## Rh3Pb (space group Fmmm)
HSE06 results
bulk modulus: 212 GPa

## Mg₈Au₃Sn₂ (space group Cmmm)
PBEsol results
bulk modulus: 55 GPa

## MnZn₁₂ (space group Im-3)
MACE-MPA-0 (machine-learned potential) results
bulk modulus: 67 GPa

## ordered OsSbTe₀.₅S₀.₅ (space group P-1)
PET-MAD-S 1.6 (machine-learned potential) results
bulk modulus: 131 GPa

## CuCoTiSe₄ (space group Imma)
PET-OMat-S (machine-learned potential) results
bulk modulus: 82 GPa

## Ru₃GaAl₂ (space group Cmmm)
PBEsol results
bulk modulus: 224 GPa

## ordered TlO₃Br₀.₅Cl₀.₅ (space group R3m)
BEEF-vdW results
bulk modulus: 12 GPa

## Li₃Ag₂O₄ (space group C2/m)
MACE-MPA-0 (machine-learned potential) results
bulk modulus: 64 GPa

## YGa3Cu4O8 (space group C2/m)
SevenNet-l3i5 (machine-learned potential) results
bulk modulus: 139 GPa

## Nb₂V₂B₃ (space group C2/m)
r2SCAN results
bulk modulus: 191 GPa

## Fe₂RhAu (space group I4/mmm)
PET-OMat-S (machine-learned potential) results
bulk modulus: 149 GPa

## Al₃Ga₃P₅As (space group P1)
GFN1-xTB (tight binding) results
bulk modulus: 63 GPa

## LaNiRuGe₂ (space group F222)
PBEsol results
bulk modulus: 125 GPa

## Mg3ZnCd2Se3Te3 (space group Cm)
r2SCAN results
bulk modulus: 46 GPa

## Zr₆RuTeSe (space group P-6)
HSE06 results
bulk modulus: 128 GPa

## ZnSbTe2Cl (space group C2/m)
PBEsol results
bulk modulus: 33 GPa

## PdPtAg₂O₄ (space group P2/m)
PBEsol results
bulk modulus: 140 GPa

## Zr₂AuAl₂ (space group C2/m)
HSE06 results
bulk modulus: 127 GPa

## Cd4HgS3Se2 (space group Imm2)
Stillinger-Weber (force field) results
bulk modulus: 59 GPa

## CaIrRu (space group Imma)
PBEsol results
bulk modulus: 170 GPa

## ordered Sr₀.₅Ca₁.₅SCl₂ (space group Pm)
PET-OMat-S+D3(BJ) (machine-learned potential) results
bulk modulus: 26 GPa

## BaCuZn₂ (space group R-3m)
PBEsol results
bulk modulus: 48 GPa

## Ca₂RhAl₃ (space group P6₃/mmc)
PBEsol results
bulk modulus: 77 GPa

## ordered RbCl₀.₂I₀.₈ (space group Immm)
PBEsol results
bulk modulus: 12 GPa